AuLuO2 (space group No. 166) by AK13 -> average high-frequency dielectric constant 4.844, directionally averaged long-wavelength refractive index 2.201, optical anisotropy Δn (n_e − n_o) -0.061
CuAgAsO3 (space group Pc) by DFT-r2SCAN (remark: doubtful) -> average high-frequency dielectric constant 6.000, directionally averaged long-wavelength refractive index 2.450
Ba2UZnO6 (space group Fm-3m) by DFT-r2SCAN -> average high-frequency dielectric constant 4.512, directionally averaged long-wavelength refractive index 2.124, optical anisotropy Δn (n_e − n_o) 0.000
BiAgRbCs (space group No. 40) by DFT-PBEsol (remark: doubtful) -> average high-frequency dielectric constant 7.887, directionally averaged long-wavelength refractive index 2.808